Q: What does r2SCAN+U give for FeP4O12 (space group Pnma)?
A: The ΔH_f is -2.13 eV per atom.